r2SCAN+rVV10 gives the reaction Si-H* + LaCp3 → Si-La(C5H5)2* + CpH (ligand exchange on a hydrogen-ended surface) on Si(100)-(2×1), with one H on each dimer atom (1.18 nm² cell) (remark: its k-points omit Γ, so the gap may be too wide) an energy of the slab's lowest unoccupied state relative to the vacuum level after reaction and removal of any gas-phase product of -2.91 eV.
r2SCAN+rVV10 predicts that polar orthorhombic (Pca21) ZrO2 with Si on 3.12% of the cation sites and Ce on 3.12% of the cation sites (stress-free, one quasi-random Zr30SiCeO64 cell) (remark: not checked against measurements) has an average ion-clamped dielectric constant ε_∞ of 5.07.
DFT-PBEsol predicts that V diffusion in bulk hcp Ru (remark: the same calculation in r2SCAN missed its lab check) has an overall diffusion activation energy (migration plus any defect formation) of 5.25 eV.
LDA + Kubo-Greenwood on PBEsol geometries gives Mg randomly substituted for Ti in Si2 Ti1 (Fddd, No. 70) (c = 2.9/100 per lattice site, or 9% relative to Ti sites only, static ions, directional average) a residual (zero-temperature) resistivity of 75.5 micro-ohm cm and a ρ_res/c (c = defect concentration) of 26 μΩ cm per % of sites.
r2SCAN+rVV10 gives one He atom in a-Sc₂O₃ (deepest energy well in a single cell, centered 2.06 Å from the closest atom of the undisturbed matrix, with a closest contact of 2.29 Å between He and Sc) (remark: not checked against measurements; a learned potential made the glass) a gas insertion energy E_ins (w.r.t. the free gas, negative for binding) of 0.46 eV and a ZPE term in the dissolution energy of 0.06 eV.
rev-vdW-DF2 predicts that Zn substituting for Hf in free-standing monolayer 1T-HfS₂ (remark: a carrier spreads over the cell; one charge is never the lowest in HSE06 (negative U); such values missed their lab check) has a (0/−) thermodynamic transition level above the valence band edge of 0.59 eV, a (0/−) thermodynamic transition level below the conduction band edge of 0.63 eV, a vacuum-referenced (0/-1) charge transition level of -5.93 eV, a (−/2−) thermodynamic transition level above the valence band edge of 0.60 eV, a (−/2−) thermodynamic transition level below the conduction band edge of 0.62 eV and a vacuum-referenced (-1/-2) charge transition level of -5.92 eV.
r2SCAN on HSE06 geometries gives an oxygen vacancy paired with a fluorine-on-oxygen substitution in ferroelectric orthorhombic HfO₂ (charge 0, spin 1/2, on the O site with 3 Hf at a mean 2.10 Å and the O site with 4 Hf at a mean 2.18 Å, about C1 symmetry, nucleus: F with 3 Hf at 2.13 to 2.33 Å, part of the defect, 2.33 Å from the atom with the most spin) (remark: the electron may be partly the host's own; in a test radical the isotropic part was over 25% off the all-electron value) an a_iso(¹⁹F) of 164 MHz and an anisotropic ¹⁹F hyperfine constant b (A∥ = a + 2b) of 23.4 MHz.
DFT-r2SCAN gives an yttrium vacancy paired with an aluminum-on-yttrium substitution in cubic Y₂O₃ (Ia3̄, No. 206) (defect charge -3, sites: Y (6 × O at 2.28 Å) and Y (6 × O at 2.25–2.33 Å)) (remark: such values missed their lab check) an initial-state O 1s BE shift vs. pristine bulk (one atom at 1.6 Å from the defect center, lower-valued of 2 distinct environments there) of -1.21 eV, an initial-state chemical shift of the oxygen 1s binding energy, referenced to the perfect lattice, for the atom with the higher value of 2 distinct kinds lying 1.6 Å from the centre of the defect of -1.15 eV, a defect-induced change in the 1s binding energy of one oxygen atom 2.9 Å from the center of the defect (initial-state model, relative to the perfect crystal) of -0.61 eV, a defect-induced change in the 1s binding energy of one oxygen atom 3.0 Å from the center of the defect (initial-state model, relative to the perfect crystal) of -1.33 eV, a defect-induced change in the 1s binding energy of one oxygen atom 3.2 Å from the center of the defect (initial-state model, relative to the perfect crystal) of -1.46 eV and a defect-induced change in the 1s binding energy of one oxygen atom 3.4 Å from the center of the defect (initial-state model, relative to the perfect crystal) of -1.23 eV.